* dried a-SiO2 with strained, exposed Si atoms and 1.4 free OH groups per nm², O atom (bonded to C and Hf, and to Si of the surface; O-C 1.43 Å, O-Hf 2.09 Å, O-surface Si 1.85 Å) of intact adsorbed Hf(OMe)4, adsorbed at an areal density of 0.69/nm²: r2SCAN on r2SCAN+rVV10 geometries (remark: one small patch, and a learned potential made the glass; the surface is metastable, as it has a lower form; at best metastable, as a reacted form is lower) Bader charge of O (ground state) -1.33 e, Bader charge of O (with the core hole, counting its charge) -0.78 e, adsorbate's gain of Bader electrons with the core hole (which overstates the charge transfer) 0.14